The (11-20) surface of Ru2CoNi (P-6m2) (3.9 Å film) was studied in r2SCAN meta-GGA (remark: doubtful), where its work function equals 4.31 eV.

Within HSE06 hybrid DFT, the (100) facet of LaFeSn3 (I4mm) (9.3 Å film) is found to have a magnetic moment of 0.45 μB per atom.

Within DFT (PBEsol), Ti2TaRh3 (P4/mmm) (remark: without LO-TO splitting) is found to have a highest zone-center phonon of 284 cm⁻¹.

The (11-20) surface of InBiTe2 (R3m) (6.6 Å film) was studied in r²SCAN+SOC (remark: doubtful: it includes the strain energy of another functional's geometry), where its surface energy equals 0.28 J/m².

Within r²SCAN+SOC, eta2-AlCu (C2/m) is found to have a density of states within about 0.4 eV of the Fermi level of 0.198 states/eV per atom.

Within r2SCAN meta-GGA, a neutral O vacancy (5-fold site) in Ba3LaFe2O9 (P-3m1) (30-atom cell) is found to have a density of states within about 0.4 eV of the Fermi level of 0.069 states/eV per atom, a spin polarisation near the Fermi level of 79.23 %, a net spin moment of the cell of 16 μB and a largest spin moment on one atom of 3.186 μB.

Within vdW-DF-cx, the point defect Hg_In in ordered In0.4Al0.6Sb (Cm) (1 in 6) (remark: doubtful: it includes the strain energy of another functional's geometry) is found to have a substitution energy of 0.72 eV.

Within HSE06 hybrid DFT, Fe4Rh5Cu (P4/mmm) (remark: doubtful: it includes the strain energy of another functional's geometry) is found to have a formation energy of -0.49 eV per atom.

Within DFT-LDA, the (311) facet of L12 NbRu3 (5.8 Å film) is found to have a work function of 4.30 eV.

Within HSE06 hybrid DFT, the (100) facet of LaRu2Si2N (I4/mmm) (6.1 Å film) is found to have a density of states within about 0.2 eV of the Fermi level of 0.308 states/eV per atom.

Within r²SCAN+D3(BJ)-ATM, the point defect In_Al[0] (next to 4 Sb) in In2AlPSb2 (P3m1) (48-atom cell, from the pure elements) is found to have a formation energy of 0.14 eV.

Within HSE06 hybrid DFT, the point defect Mg_Ga (site 1 of 4) in Ga2AlAsSb2 (Pm) (1 in 8) is found to have a calculated widest gap near the Fermi level of 0.364 eV and a calculated gap between filled and empty levels of 0.000 eV.

The point defect Al_Ta in Ba3SrTa2O9 (P-3m1) (1 in 4) was studied in r2SCAN meta-GGA, where its net spin moment of the cell equals 2 μB and its largest spin moment on one atom equals 0.594 μB.

Within r2SCAN meta-GGA, the point defect V_Sn[0] in ordered Si0.5Ge0.25Sn0.25 (I2_12_12_1) (32-atom cell, from the pure elements) is found to have a formation energy of 3.36 eV.

Within r²SCAN+SOC, the point defect As_Ge (7-fold site) in Pt3Ge2 (Cmcm) (1 in 12) (remark: doubtful: it includes the strain energy of another functional's geometry) is found to have a substitution energy of 0.53 eV.

Mn4Al3Zn (I4/mmm) was studied in MACE-MPA-0 (machine-learned potential), where its volume equals 13.4 Å³ per atom.

A neutral Bi vacancy in CsNa2Bi (R-3m) (32-atom cell) was studied in r2SCAN meta-GGA, where its mean outward shift of the defect site's first shell of neighbours equals 0.012 Å and its largest shift of a host atom equals 0.347 Å.

Within r²SCAN+rVV10, the point defect Si_Ga (10-fold site) in ScFeGa3 (Pm-3m) (1 in 18) is found to have a substitution energy of -0.18 eV.

The (010) facet of β-SrHN (9.7 Å film) was studied in DFT (PBEsol), where its distance between the film's outermost nuclei equals 8.873 Å and its shortest distance between two atoms equals 1.041 Å.

Within PET-OMat-S (machine-learned potential), Ca substituting for K in KAg2AlF6 (R-3) (1 in 4) is found to have a substitution energy of -1.93 eV.

A neutral Ar interstitial in AuAlS2 (R-3m) (64-atom cell, from the pure elements) was studied in HSE06 hybrid DFT (remark: doubtful: it includes the strain energy of another functional's geometry), where its formation energy equals 3.03 eV.

The (110) surface of La2ScAg (P4mm) (5.0 Å film) was studied in r2SCAN meta-GGA, where its work function equals 2.94 eV.

Within HSE06 hybrid DFT, the (100) facet of LaIrSbO (P4/nmm) (10.5 Å film) is found to have a density of states within about 0.2 eV of the Fermi level of 0.201 states/eV per atom.

Within DFT (PBEsol), Ta8Pt (Fmmm) (remark: without LO-TO splitting) is found to have a highest zone-center phonon of 172 cm⁻¹.

The point defect Mg_In in Hf5NbIn2 (C2/m) (1 in 8) was studied in HSE06 hybrid DFT (remark: doubtful: it includes the strain energy of another functional's geometry), where its substitution energy equals 0.61 eV.

The point defect V_Nb[0] in NbCr (Pm-3m) (32-atom cell, Cr-rich) was studied in r2SCAN meta-GGA, where its formation energy equals 5.23 eV.

Within HISS, the (10-10) facet of In3SbTe2 (indium antimony telluride) (P-3m1) (11.2 Å film) is found to have a calculated band gap of 0.00 eV.

The point defect Re_Fe in FeGa3 (iron trigallide) (P4_2/mnm) (1 in 8) was studied in DFT (PBEsol), where its net spin moment of the cell equals 0.928 μB and its largest spin moment on one atom equals 0.635 μB.

Na5AsO4Te (P4/nmm) was studied in MACE-MPA-0+D3(BJ) (machine-learned potential), where its formation energy equals -1.61 eV per atom.

The (11-20) facet of ordered Ba0.75Ca0.25 (P-6m2) (8.4 Å film) was studied in r2SCAN meta-GGA, where its mean distance to the nearest neighbour equals 4.194 Å, its distance between the film's outermost nuclei equals 7.379 Å and its shortest distance between two atoms equals 3.970 Å.

Within r²SCAN+rVV10, the point defect Cd_Cu in KCuS (Pnma) (1 in 8) is found to have a net spin moment of the cell of 1 μB and a largest spin moment on one atom of 0.151 μB.

The point defect Ni_Co in CoS (cobaltous sulfide) (P-3m1) (1 in 18) was studied in DFT (PBEsol), where its density of states within about 0.4 eV of the Fermi level equals 0.793 states/eV per atom.